Calculated properties

Ni<sub>3</sub>CoScMg (R3m) by DFT (PBEsol) -> formation energy referenced to the F-43m phases of MgScNi<sub>4</sub> and MgScCo<sub>4</sub> 27.03 meV per atom, Poisson's ratio from the Hill-averaged bulk and shear moduli 0.283, aggregate compressional wave velocity V<sub>P</sub> 6.165 km/s, polycrystalline transverse sound velocity 3.391 km/s, Debye temperature from elastic constants 480.7 K